1. rhombohedral BTO, iridium incorporated on the barium sublattice (IrBa): r²SCAN with HSE06 band edges zero phonon line (electron capture at charge +3) 2.64 eV, relaxation energy (electron capture at charge +3) 1.41 eV, mean phonon energy (electron capture at charge +3) 44 meV, lower bound on the Huang Rhys factor (electron capture at charge +3) 31.9, classical barrier to nonradiative capture (electron capture at charge +3) 0.27 eV, emission width at 300 K (electron capture at charge +3) 0.71 eV